Calculated properties

Calculations on double perovskite Sr2NiUO6 with r²SCAN+U+rVV10, without spin-orbit coupling, at 300 K yield an electron DOS mass of 39.99 mₑ and a hole density-of-states effective mass of 2.26 mₑ.

With r²SCAN+rVV10, we obtain for CdAlSbTe (Pmn21) an electron DOS mass of 0.11 mₑ, a hole density-of-states effective mass of 0.63 mₑ, a minimum energy separation to the next conduction band for states near the CBM of 0.22 eV, an effective electron mass m_n* in the direction of lowest mass of 0.11 mₑ, an electron effective mass in the heaviest direction of 0.12 mₑ and an abs(E_c↑ − E_c↓) of 0.00 eV.

With DFT (r2SCAN), we obtain for LiHgAsO4 (I-4) an electron DOS mass of 0.48 mₑ, a hole density-of-states effective mass of 25.19 mₑ, a minimum energy separation to the next conduction band for states near the CBM of 4.87 eV, an effective electron mass m_n* in the direction of lowest mass of 0.46 mₑ, an electron effective mass in the heaviest direction of 0.51 mₑ and an abs(E_c↑ − E_c↓) of 0.00 eV.

Calculations on Li2NiO3 (C2/m) with r²SCAN+U+rVV10, without spin-orbit coupling, at 300 K yield an electron DOS mass of 3.04 mₑ and a hole density-of-states effective mass of 4.12 mₑ.